According to PBEsol on HSE06 geometries, the magnesium-tin pair (MgC–SnC) in diamond (carbon) (charge -1, spin 1/2, about C1 symmetry, nucleus: C with 3 C at 1.43 to 1.55 Å and 1 Mg at 1.82 Å, with the most spin) has a ¹³C Fermi contact term a of 120 MHz, an axial component b of the carbon-13 hyperfine tensor (A∥ = a + 2b) of 40.2 MHz and a spin density integrated over the atom's Voronoi cell of 0.329 electrons. At the rev-vdW-DF2 level, Pb substitutional at the Sn site of freestanding single-layer 1T-SnSe₂ (remark: such values missed their lab check) shows a (+2/+1) CTL above the VBM of -0.52 eV, a (+2/+1) CTL below the CBM of 1.23 eV, an ε(+2/+1) − E_vac of -6.70 eV, a (+1/0) CTL above the VBM of -0.29 eV, a (+1/0) CTL below the CBM of 1.01 eV and an ε(+1/0) − E_vac of -6.47 eV. According to binary-encounter-Bethe (BEB) theory on Hartree-Fock orbitals with an ωB97M-V threshold, gaseous Ga(NMe3) (name: (trimethylamine)gallium) (remark: this method missed its lab check) has a maximum total electron-impact ionization cross section of 14.9 Å². At the r2SCAN+rVV10 level, the reaction Si-O + NH3 → Si-NH2 + H-O of one molecule with one Si-O bond in vitreous ZrSiO₄ (one 1.64 Å bond taken as typical, in a 120° Si–O–Si linkage with 4 O on the attacked Si and 2 Si on the leaving-group O, reactant state with the molecule nearby) (remark: a learned potential made the glass; other bonds change too) shows a net atomic charge on the attacked Si (Bader) of 3.24 e, a Bader effective charge of the departing O atom of -1.62 e, a Bader charge on the N atom of the molecule of -1.27 e and a Bader charge on the transferred H atom of 0.45 e. According to HSEsol, C on As's site next to Ga on As's site in zinc-blende GaAs (F-43m) (in its lowest form at each charge) (remark: the spin is unsure) has a (0/-1) CTL above the VBM of 0.31 eV, a linear pressure coefficient of ε(0/-1) − E_VBM of -9 meV/GPa and a pressure coefficient of the (0/-1) transition level relative to the conduction band, as depth below the CBM of 119 meV/GPa. At the r2SCAN with semicore states level, an O atom (bonded to 2 In, 1 Ga and 1 Zn at 1.92 to 2.18 Å) in amorphous oxide with a metal composition of In:Ga:Zn = 1:2:1 (sample 7, generated by quenching, no defect introduced) (remark: such values missed their lab check; a learned potential made the glass; the sign means little, as η is near 1) shows a nuclear quadrupole coupling constant C_Q of ¹⁷O of -1.66 MHz. According to r2SCAN ΔSCF on r2SCAN+rVV10 geometries, an O atom (in C5HF6O2; bonded to C, and to Hf of the surface; one of 2 alike) of reacted hexafluoroacetylacetone (enol) (split into C5HF6O2 (on Hf) and H (on O)) on HfO₂(001) (monoclinic, fluorinated, bridging F: 7.6 nm⁻²) (adsorbate coverage of 0.95 per nm²) (remark: not checked against measurements; one of several forms of this termination; the surface is metastable, as it has a lower form; other products may be lower) has an O 1s binding energy shift with respect to O bonded to C in Hhfac vapor of -1.04 eV, an initial-state part of the O 1s shift (relative to O bonded to C in gaseous Hhfac) of 0.21 eV and a final-state (screening) contribution to the O 1s core-level binding-energy shift relative to O bonded to C in gaseous Hhfac of -1.25 eV. According to transition-state theory with Eckart tunneling on PW6B95-D3(BJ)//ωB97X-D3(BJ), the gas-phase oxidative addition IrCl(CO)2 + CH4 → IrH(CH3)Cl(CO)2 (remark: the same calculation in ωB97M-V missed its lab check on rates; may be far slower at low pressure) has a log₁₀[k∞(100 °C)/(cm³ molec⁻¹ s⁻¹)] of -19.4, a log₁₀[k∞(200 °C)/(cm³ molec⁻¹ s⁻¹)] of -18.0, a log₁₀[k∞(300 °C)/(cm³ molec⁻¹ s⁻¹)] of -17.0 and a log₁₀[k∞(400 °C)/(cm³ molec⁻¹ s⁻¹)] of -16.3. According to ωB97M-V//ωB97X-D3(BJ), the gas-phase dissociation Ti(OMe)4(AsH3)⁺ (in loosely held pieces) → Ti(OMe)4⁺ + AsH3 (remark: not checked against measurements) has an E_diss at 0 K of 1.79 eV. At the r2SCAN ΔSCF on r2SCAN+rVV10 geometries level, a C atom (bonded to H and 2 C, and to Ru of the surface; one of 5 alike) of intact adsorbed NiCp2 on pristine RuAl(110) (adsorbate coverage of 1.00 per nm²) (remark: its lab check passed, but had no case like this; partly dissociated, with a bond stretched by over 18%) shows a C 1s core-level binding energy relative to EF (calibrated against one experimental peak) of 283.97 eV. According to r2SCAN on HSE06 geometries, Ga on P's site in zinc-blende GaP (F-43m) (charge +1, spin 3/2, about Td symmetry, nucleus: Ga with 4 Ga at 2.54 to 2.56 Å, part of the defect and with the most spin) (remark: the ground state is unsure) has a spin density integrated over the atom's Voronoi cell of 0.830 electrons. According to PW6B95-D3(BJ)//ωB97X-D3(BJ), the homogeneous gas-phase protolytic reaction between Mo(OH)₂Cl₂ and H₂O producing Mo(OH)₃Cl and HCl (remark: the same calculation in ωB97M-V missed its lab check on activation energies; the saddle lies below the separated products) has an enthalpy of activation at 298 K (triplet pathway, from separated reactants) of -4.2 kJ mol⁻¹. At the r2SCAN+rVV10 level, I adsorbed on clean Au(100), coverage 5.9 nm⁻² (A = 1.34 nm² per surface cell) (remark: from a provisional projection) shows an initial mean ICOHP of intact Au–Au backbonds, surface Au later bonded to 1 added I of -0.71 eV and a final-state average ICOHP of the unbroken back bonds to Au of surface Au atoms having 1 added I neighbors of -0.67 eV. At the r2SCAN with semicore states level, an O atom (bonded to 4 Zn at 1.95 to 2.06 Å) in non-crystalline In-Zn oxide of metal composition In:Zn = 1:2 (sample 4, generated by quenching, no defect introduced) (remark: such values missed their lab check; a learned potential made the glass) shows a nuclear quadrupole coupling constant C_Q of ¹⁷O of 2.09 MHz. At the rev-vdW-DF2 level, the reaction Si3H8* → SiH3SiH2* + SiH3* on Co/Si-terminated CoSi(100) precovered with 13.7 Si per nm² (1.17 nm² cell) (remark: not checked against measurements) shows a reaction energy E_rxn, non-interacting separate adsorbates of -1.22 eV. According to rev-vdW-DF2, an ordered monolayer of the sulfonic acid C6H6O3S (R-SO3H → RSO3* + ½ H2, R = phenyl) on bare Rh(111) surface (grafting density 4.02 molecules/nm², 2 per simulation cell) (remark: this kind of calculation missed its lab check) has a molecular layer thickness, taken as the vertical distance from the uncoated surface's top atom to the layer's top atom, H not counted of 7.2 Å. At the DFT-r2SCAN level, interstitial H (charge -1; with two electrons trapped on metals) in amorphous oxide with a metal composition of In:Ga:Zn = 3:1:2 (remark: not checked against measurements; a learned potential made the glass; without the cell's charged background, about 0.2 eV higher per unit of positive charge; with the core hole its sign may differ; most sites may ionize in a larger cell; some sites aren't minima in HSE06; some sites include a lasting rearrangement of the glass; most sites are probably less stable than at charge +1) shows a mean of 28 per-site averages of the initial-state O 1s XPS binding energy shift for non-hydroxyl oxygen within 4 Å of the defect, with respect to the same atoms in its absence of -0.03 eV, an initial-state O 1s binding energy shift (averaged over non-hydroxyl O within 4 Å of the defect, relative to the same atoms in the defect-free structure, minimum of 28 sites) of -0.35 eV and an initial-state chemical shift of the O 1s binding energy (average for O up to 4 Å from the defect, OH groups excluded, relative to their own defect-free values, upper end of the range over 28 sites) of 0.27 eV. At the r2SCAN+rVV10 level, a single Mn adatom on monolayer h-BN under 1.5% of biaxial tension shows an adatom–B bond length (shortest) at the lowest-barrier diffusion transition state of 3.52 Å, a height above the topmost atom of the clean surface at the saddle point of the lowest-barrier hop of 3.46 Å, a Bader charge at the transition state of the lowest-barrier hop of 0.05 e and a magnitude of the adatom's Hirshfeld magnetic moment (spin only) at the easiest hop's transition state of 5.02 μB. According to r2SCAN+rVV10, the band of the Hf-N stretch of N bonded to two C and Hf (3 modes per cell) at the reacting site after the step O-H* + Hf(NEtMe)4 → O-Hf(NEtMe)3* + HNEtMe on Si(100)-(2×1), with one OH and one H on each dimer, and every OH on the same side of the row (1.2 nm² cell) (remark: not checked against measurements; the product may have lower forms) has a surface-normal component of the infrared intensity per cell of 2.6 km/mol. At the rev-vdW-DF2//r2SCAN+rVV10 level, the ligand transfer F* + B(OCH3)3 → OCH3* + BF(OCH3)2, which hands OCH3 to a top Ga atom (originally bonded to 3 F and 2 O) on fluorinated β-Ga2O3(010), with 11.6 F per nm² (1.37 nm² cell) (remark: not checked against measurements; the surface is metastable, as it has a lower form) shows an adsorption energy of the unreacted molecule (negative = exothermic) of -1.63 eV, a reaction energy ΔE = E(separated products) − E(separated reactants) of -0.12 eV, a ΔE from separated reactants to adsorbed products, prior to desorption of -0.23 eV, an energy change on desorption of the gaseous product of 0.11 eV and a reaction energy ΔE = E(separated products) − E(separated reactants), lowest-energy surface structure found of -0.36 eV. According to DFT-HSE06, interstitial O in amorphous In-Ga oxide (In:Ga = 2:1) (at a site where it rests at charge 0 as a peroxide ion, with O bonded to Ga at 1.92 Å, In at 2.18 Å, and O bonded to In at 2.15 Å, In at 2.26 Å) (remark: a learned potential made the glass; not checked against measurements, and a related check on crystals missed; the RPA puts such levels lower in energy; one site in one model) has a (0/-2) CTL below the CBM of 0.80 eV. According to RPBE ΔSCF on r2SCAN+rVV10 geometries, a surface Co atom (bonded to 7 Si, and to Cl of the adsorbate; 0.5 Å below the adsorbate-free surface's top heavy atom) beside reacted GaCl3 (split into Cl2Ga (on Co and Si) and Cl (on Co and Si)) on adsorbate-free (111) surface of CoSi₂ with Si/Co/Si as its top three atomic layers (adsorbate coverage of 0.91 per nm²) (remark: its lab check passed, but had no case like this; its calibration, in a metal, may not carry over; other products may be lower) has a Co 2p3/2 core-level binding energy relative to EF (calibrated against one experimental peak) of 778.36 eV. According to DFT-r2SCAN, an O atom (bonded to 2 Ga and 2 Zn; 3.27 Å from the defect) at an O vacancy holding one H (charge -1; as H on metal; the missing O was bonded to 1 Ga and 2 Zn; nearest metals Ga at 1.5 Å, Zn at 1.5 Å, Zn at 1.9 Å, Zn at 3.1 Å and Zn at 3.2 Å) in non-crystalline Ga-Zn oxide of metal composition Ga:Zn = 1:5 (remark: such values missed their lab check; a learned potential made the glass; it may ionize in a larger cell; metals trap two of the electrons, and in HSE06 such forms are almost never as stable as charge +1; the sign means little, as η is near 1) has a nuclear quadrupole coupling constant C_Q of ¹⁷O of 1.37 MHz and an EFG asymmetry parameter η of 0.92. At the rev-vdW-DF2 level, MoH2(NH3)Cp2 adsorbed on Mo/N-terminated β-Mo2N(001) (remark: an adsorbate's ring lies on the surface, and has nearly left its metal) shows a Mo–N bond length in the adsorbate of 2.28 Å. According to DFT-r2SCAN, an excess Hf atom in non-crystalline W₅₀Si₂₀N₃₀ (inserted into the largest voids, then relaxed, average over sites) (remark: a learned potential made the glass) has a Bader charge of Hf at the saddle point of the lowest-barrier hop of 1.82 e, a volume assigned to hafnium by Bader partitioning at the transition state of the lowest-activation-energy hop of 12.8 Å³, a magnetic moment of Hf at the saddle point of the jump with the lowest migration barrier of 0 μB and a d_min(Hf–X), X = any atom, at the lowest-energy-barrier saddle point of 2.07 Å. According to RPBE on rescaled r2SCAN geometries, C bound to the Ir vacancy in iridium(IV) oxide (P4₂/mnm) (vacancy creation plus C insertion beside 3 O, CH₄ dissociating to supply C and give off H₂, removed Ir at the pure element's chemical potential) (remark: not checked against measurements) has a solution energy without ZPE correction of 3.22 eV and a solution energy including r2SCAN zero-point energy of 2.75 eV. At the RPBE ΔSCF on r2SCAN+rVV10 geometries level, an O atom (in ClMoO2; bonded to Mo, and to Ag of the surface) of the adsorbed product of the step MoO2Cl2 → MoO2Cl* + Cl* on clean Ag(111) surface (adsorbate coverage of 0.87 per nm²) (remark: its lab check passed, but had no case like this; the product may have lower forms) shows an O 1s core-level binding energy relative to EF (calibrated against one experimental peak) of 530.01 eV. At the r2SCAN with half a core hole level, an O atom (neighbours Zn at 1.92 Å (which has 4 O), Zn at 1.94 Å (4 O), Zn at 1.96 Å (4 O), Zn at 2.02 Å (4 O)) in non-crystalline In-Zn oxide of metal composition In:Zn = 1:5 (quenched sample no. 2, free of defects, convolved with a 1 eV broadening function, energies calibrated on the observed peak of ZnO) (remark: such values missed their lab check; a learned potential made the glass) shows an onset energy of the oxygen K-edge NEXAFS spectrum at the 0.25 Mb level of 532.13 eV, an O K-edge XAS centroid (528–548 eV) of 538.84 eV, an O K-edge XANES peak energy (peak 1 of 2) of 534.5 eV and an energy of the 2nd of 2 maxima in the oxygen K-edge X-ray absorption spectrum of 537.8 eV. At the DFT-HSE06 level, an Al vacancy near the interface of SiO₂ on the polar faces of Al₀.₂₅Ga₀.₇₅N (1.4 Å into Al₀.₂₅Ga₀.₇₅N from interface 2, N-polarity (0001̄) face of Al₀.₂₅Ga₀.₇₅N touching SiO₂, 4 bonds to N) (remark: one site in one model; the defect moves or rebonds away from this site) shows a total spin moment in charge state +4 of 1 μB, a shortest N-N distance across the vacancy in charge state +4 of 1.27 Å and a largest local magnetic moment by Hirshfeld analysis, on N, charge state +4 of 0.69 μB. According to r2SCAN+rVV10, the reaction Ge-Se + HCl → Ge-Cl + H-Se of one molecule with one Ge-Se bond in vitreous GeSe (in the cleavage product of an individual 2.55 Å Ge–Se bond chosen for a low-lying transition state, target Ge bearing 2 Se, departing Se shared by 2 Ge, bridging angle 107°) (remark: a learned potential made the glass; the attacked bond doesn't fully break) has a net atomic charge on the attacked Ge (Bader) of 0.87 e, a Bader effective charge of the departing Se atom of -0.24 e, a Bader charge on the Cl atom of the molecule of -0.63 e and a Bader charge on the transferred H atom of 0.00 e. According to DFT-r2SCAN, an In atom (bonded to 5 O; to 6 O without the defect; 2.50 Å from the defect) at an O vacancy with one H 3.0 Å away (charge -1; as H on metal; the missing O was bonded to 2 Ga and 1 Zn; the metals nearest to the vacant site are Zn at 1.8 Å, In at 2.0 Å, In at 2.5 Å, Ga at 3.3 Å and Ga at 3.5 Å) in amorphous oxide with a metal composition of In:Ga:Zn = 2:3:1 (remark: not checked against measurements; a learned potential made the glass; metals trap two of the electrons, and in HSE06 such forms are almost never as stable as charge +1; includes a lasting rearrangement of the glass; without the cell's charged background, about 0.2 eV higher per unit of positive charge; with the core hole its sign may differ) has an In 1s binding energy shift without final-state effects, relative to the In average in the defect-free film of 0.22 eV and a ΔEB(In 1s, initial state) with respect to the same site in the defect-free cell of 0.38 eV. At the r2SCAN+rVV10 level, a silicon-on-aluminum substitution (SiAl) in ordered Ga₀.₅Al₀.₅Sb (P4̄m2) (atomically ordered alloy) shows a Q_Bader(Si), q = +1 of 0.21 e.